Simulation summary

Compound	Space group	Method	Remark	Result
NiYSe (nickel yttrium selenide)	Amm2, orthorhombic	optPBE-vdW	-	cell volume per atom 19 Å^3/atom
Al2AsBi	I-42d, tetragonal	DFT-PBEsol	without LO-TO splitting	highest optical phonon frequency at Γ 348 cm^-1
Ge3C	R-3m, rhombohedral	hybrid DFT (HSE06)	doubtful: it includes the strain energy of another functional's geometry	formation enthalpy 0.6 eV atom⁻¹
Hf3SnS8	P2	SOGGA11	-	formation enthalpy -1.1 eV atom⁻¹